Simulation summary

Calculations on TiTaN2 (Cm, No. 8) with r2SCAN yield a formation energy from the elements of -1.55 eV per atom.

Calculations on a (111)-oriented surface of Mo2N (dimolybdenum nitride) (Cmcm, No. 63) with r2SCAN yield a γ_surf of 2.92 J/m².

Calculations on Y4AlO6(AsO4) (Cc, No. 9) with r²SCAN0 yield a computed band gap of 6.66 eV.

Calculations on Zr3Os2Hg2 (I4/mmm, No. 139) with r2SCAN yield a formation energy from the elements of -0.40 eV per atom.